Computed values

SiHI2/HfSi(210) (Si termination, lattice parameters b < c < a) by rev-vdW-DF2 (remark: an adsorbate has partly split) -> smallest bond length between I of the adsorbate and Hf of the surface 2.82 Å, minimum Si(ads)-Si(surf) bond distance 2.37 Å, smallest bond length between Si of the adsorbate and Hf of the surface 3.15 Å, smallest bond length between H of the adsorbate and Hf of the surface 2.10 Å, r_max(I–Si), adsorbate-internal bonds 3.06 Å, intra-adsorbate Si–H bond length 1.61 Å
TiI4 on an a-HfO2 surface with an OH density of 6.7 nm⁻², molecular adsorption, coverage 0.84 nm⁻² by r²SCAN+rVV10 (remark: one small patch, and a learned potential made the glass) -> shortest I_ads–Hf_surf bond distance 3.31 Å, shortest Ti_ads–O_surf bond distance 2.03 Å, shortest O-H···I hydrogen bond length, from surface H to acceptor I 2.65 Å, maximum change in I–Ti bond length upon adsorption 0.284 Å